{"compound": "a-HfSiO4", "system": "reaction Si-O + CH3OH → Si-OCH3 + H-O of one molecule with one Si-O bond, one typical scissile bond of 1.63 Å, first coordination shell of the attacked Si: 4 O, of the leaving O: 1 Si and 1 Hf subtending 137°", "method": "r2SCAN on r2SCAN+rVV10 geometries", "remark": "not checked against measurements; a learned potential made the glass; other bonds change too; the search is unsure in glasses with a metal", "relative energy ΔE of the reactant complex (free gas + empty glass = 0) [eV]": 0.55}
{"compound": "a-Ga-Zn-O (cation ratio Ga:Zn = 2:1)", "system": "O atom (bonded to 3 Ga; to 2 Ga and 1 Zn without the defect; 3.57 Å from the defect) at an O vacancy holding one H (charge +1; as H on metal; the missing O was bonded to 2 Ga and 1 Zn; nearest metals Ga at 1.7 Å, Zn at 3.0 Å, Ga at 3.0 Å, Ga at 3.2 Å and Ga at 3.5 Å)", "method": "HSE06 on r2SCAN geometries", "remark": "such values missed their lab check; a learned potential made the glass; includes a lasting rearrangement of the glass", "nuclear quadrupole coupling constant C_Q of ¹⁷O [MHz]": 5.43}
{"compound": "α-quartz SiO2", "space_group": "P3221", "system": "C on O's site next to interstitial Cu, charge +2, spin 1/2, about C1 symmetry", "method": "DD-PBE0 on HSE06 geometries", "remark": "may be spin-contaminated", "total spin-up minus spin-down population of the C atoms [electrons]": 1.45, "total spin-up minus spin-down population of the Cu atoms [electrons]": -0.60, "total spin-up minus spin-down population of the O atoms [electrons]": 0.10, "total spin-up minus spin-down population of the Si atoms [electrons]": 0.05}
{"compound": "SiCl4* → SiCl3* + Cl* over Si-terminated Mo3Si(110) in the presence of 3.7 N(CH3)2 per nm²", "system": "in-plane cell area 1.35 nm²", "method": "RPBE//rev-vdW-DF2", "remark": "the search may have missed a lower arrangement of the layer; DFT didn't follow the whole path; the reactant is unbound in this method, so this means little", "Ea from the adsorbed reactant [eV]": 2.58}
{"compound": "Ti", "space_group": "P63/mmc", "system": "Sn on Ti's site at the prismatic ⟨a⟩ edge dislocation, Burgers vector 1/3⟨11-20⟩, line along [0001], glide plane (1-100), one defect per 9.2 Å of line", "method": "GGA-PBEsol", "nearest-neighbor distance of Sn at the dislocation core [Å]": 2.76, "net charge of Sn at the dislocation core from Löwdin population analysis [e]": -0.77, "distance from the dislocation core center to the most stable site [Å]": 5.2, "excess Voronoi volume of its most stable site in the clean dislocation core [%]": 4.0}
{"compound": "zinc-blende GaAs", "space_group": "F-43m, No. 216", "system": "Pt-on-Ga substitution (Pt_Ga), N_defect = 1e20 cm^-3, charge state +1, free-carrier scattering omitted", "method": "r2SCAN + T-matrix and Boltzmann transport", "remark": "this method missed its lab check on dopants that give free carriers; the defect's scattering is probably a little low; rough, as its electronic state depends on the k-points; rough, as its distortion may be an artifact of one k-point; sensitive to a small gap between the defect's levels", "κ_lat at 300 K with the defect modeled as a pure force-constant perturbation [W m-1 K-1]": 15.1}
{"compound": "beta-Ga2O3", "space_group": "C2/m, No. 12", "system": "Mo-on-Ga substitution (Mo_Ga), gallium site having 6 oxygen neighbours, mean distance 2.00 Å, excess of spin-up over spin-down worth 1 μB at charge +2 and 2 μB at charge +1", "method": "r²SCAN", "remark": "from an extrapolated curve; such barriers missed their lab check, and real ones can be far lower", "classical electron trapping barrier from configuration-coordinate potential energy curves, defect charge +2 before capture [eV]": 0.14}
{"compound": "the gas-phase dissociative electron attachment e⁻ + CoCp(NMe3) → CoCp⁻ + NMe3", "method": "B2GP-PLYP-D3(BJ)//ωB97X-D3(BJ)", "remark": "not checked against measurements; a structure keeps a stray imaginary mode", "thermodynamic threshold energy at 0 K [eV]": 0.74}